{"compound": "Sb1 Se1 Th1", "space_group": "P4/nmm, tetragonal", "method": "DFT (PBEsol)", "cell length a [Å]": 4.231, "c [Å]": 8.647, "density [g/cc]": 9.285, "mean nearest-neighbour distance [Å]": 2.995}
{"compound": "Mo4S3Se3Te2", "space_group": "Pm", "method": "PBE+D3(BJ)", "computed E_g^dir [eV]": 0.989}
{"compound": "ordered HfTa1.5Nb0.5C3", "space_group": "Pm, monoclinic", "system": "under biaxial strain of -2% in the (001) plane", "method": "DFT (PBEsol)", "volume per atom [Å3/atom]": 11}
{"compound": "O6 Pb1 Sn2 Sr1", "space_group": "P-6m2, hexagonal", "system": "pressure: 1.5 GPa", "method": "PET-OMat-S (machine-learned potential)", "volume per atom [Å3/atom]": 15}
{"compound": "Au1 In1 Pd1", "space_group": "P6_3/mmc, hexagonal", "method": "DFT (PBEsol)", "density of states within about 0.2 eV of the Fermi energy [states/eV per atom]": 0.327}
{"compound": "Hf1 N2 Sr1", "space_group": "P4/nmm, tetragonal", "system": "pressure: 20 GPa", "method": "revTPSS", "volume per atom [Å3/atom]": 15}
{"compound": "Mg1 O2 Sn1", "space_group": "P4/nmm, tetragonal", "method": "HSE06@PBE", "computed E_g^dir [eV]": 2.384}
{"compound": "Ti3 Zn1", "space_group": "Pm-3m, cubic", "system": "in the unit cell of Ti3Au", "method": "DFT (PBE)", "Poisson's ratio from the Hill-averaged bulk and shear moduli": 0.284, "longitudinal wave speed c_L in a polycrystal [km s⁻¹]": 5.565, "shear sound speed (polycrystalline) [km s⁻¹]": 3.056, "θ_D^el [K]": 395.5}
{"compound": "Au2 Co1 Ni1 Sn4", "space_group": "P2/m, monoclinic", "method": "PET-OMat-S (machine-learned potential)", "remark": "without LO-TO splitting", "maximum zone-center phonon frequency (no LO-TO splitting) [cm-1]": 226}
{"compound": "ordered SrHf0.5Ti0.5O3", "space_group": "P4/mmm, tetragonal", "system": "pressure: 6 GPa", "method": "DFT (r2SCAN)", "remark": "doubtful", "effective mass of electrons [m_e]": 0.69}
{"compound": "MgZnF4", "space_group": "Cmmm", "system": "+3% shear strain between [010] and [001]", "method": "DFT (PBE)", "mean nearest-neighbour distance [Å]": 2.022, "minimum distance from F to its nearest neighbors [Å]": 2.011, "largest F–ligand distance in the first coordination shell [Å]": 2.093}
{"compound": "Al1 In1 O3", "space_group": "Cm, monoclinic", "system": "under biaxial strain of -1% in the (010) plane", "method": "DFT (PBE)", "largest O–ligand distance in the first coordination shell [Å]": 2.156, "lattice strain perpendicular to the (010) planes [%]": 0.517}